First-principles data

With transition-state theory on rev-vdW-DF2//r2SCAN+rVV10, we obtain for the reaction Hf-O-H* + ZnEt2 → Hf-O-ZnEt* + C2H6 (next cycle's ligand exchange; following O-H* + HfCl4 → O-HfCl3* + HCl and then O-HfCl3* + H2O → O-HfCl2(OH)* + HCl and then O-HfCl2(OH)* + H2O → O-HfCl(OH)2* + HCl and then O-HfCl(OH)2* + H2O → O-Hf(OH)3* + HCl; the grafted Hf is bonded to one O and one OH of the surface) on silanol-terminated SiO<sub>2</sub>(101) in the α-cristobalite structure, α<sub>OH</sub> = 4.9 OH/nm² (single silanols only) (cell cross-section 1.63 nm² parallel to the surface) (remark: r2SCAN+rVV10 missed its lab check on barriers) a log10 of the gas-surface reaction rate in s⁻¹ per free site at a reactant gas pressure of 1 Torr and 100 °C of -1.6, a log10 of the gas-surface reaction rate in s⁻¹ per free site at a reactant gas pressure of 1 Torr and 200 °C of -1.1, a log10 of the gas-surface reaction rate in s⁻¹ per free site at a reactant gas pressure of 1 Torr and 300 °C of -0.8, a log10 of the gas-surface reaction rate in s⁻¹ per free site at a reactant gas pressure of 1 Torr and 400 °C of -0.6, a log10 of the rate constant in s⁻¹ from the adsorbed state at 100 °C of 4.4 and a log10 of the rate constant in s⁻¹ from the adsorbed state at 200 °C of 6.2.
With transition-state theory on r2SCAN+rVV10, we obtain for the etch step (*Si)(*SiH)SiCl2 + HCl(g) → (*SiH)SiCl3 + *SiH (HCl breaking the Si-Si back bond; once the site has reacted with 1 HCl) on slab of Si(110) whose top-layer atoms are each capped with one H (computational cell spanning 1.25 nm² in the surface plane) (remark: this method missed its lab check on barriers) a log₁₀[r(1 Torr, 25 °C)/s⁻¹] for reaction from the gas phase (r per free site) of -20.8, a log₁₀[r(1 Torr, 250 °C)/s⁻¹] for reaction from the gas phase (r per free site) of -10.6, a log₁₀[r(1 Torr, 600 °C)/s⁻¹] for reaction from the gas phase (r per free site) of -5.1, a log10 of the rate constant in s⁻¹ for reaction from the adsorbed state at 25 °C of -15.5 and a log10 of the rate constant in s⁻¹ for reaction from the adsorbed state at 250 °C of -3.8.
Calculations on the reaction SiH2Cl2(g) → SiH2Cl* + Cl* (dissociative adsorption) at two bonded surface atoms (bare Ge and bare Ge) on otherwise H-passivated Si(110) surface (cell cross-section 1.25 nm² parallel to the surface) with transition-state theory on RPBE//r2SCAN+rVV10 (remark: r2SCAN+rVV10 missed its lab check on barriers) yield a log10 of the gas-surface reaction rate in s⁻¹ per free site at a reactant gas pressure of 1 Torr and 400 °C of -5.3, a log10 of the gas-surface reaction rate in s⁻¹ per free site at a reactant gas pressure of 1 Torr and 600 °C of -3.8, a log10 of the gas-surface reaction rate in s⁻¹ per free site at a reactant gas pressure of 1 Torr and 800 °C of -2.8 and a log10 of the gas-surface reaction rate in s⁻¹ per free site at a reactant gas pressure of 1 Torr and 1000 °C of -2.1.
Calculations on the ligand transfer F* + SiHCl(CH3)2 → Cl* + SiHF(CH3)2, which hands Cl to a top Zr atom (originally bonded to 6 F) on ZrF<sub>4</sub> (β polymorph), (100) surface (simulation cell with a 1.54 nm² cross-section parallel to the surface) with transition-state theory on RPBE//r2SCAN+rVV10 (remark: r2SCAN+rVV10 missed its lab check on barriers) yield a log10 of the rate of passing over the activation barrier in s⁻¹ per available site, gas reactant at 1 Torr, 150 °C of -14.2, a log10 of the rate of passing over the activation barrier in s⁻¹ per available site, gas reactant at 1 Torr, 250 °C of -11.5 and a log10 of the rate of passing over the activation barrier in s⁻¹ per available site, gas reactant at 1 Torr, 350 °C of -9.7.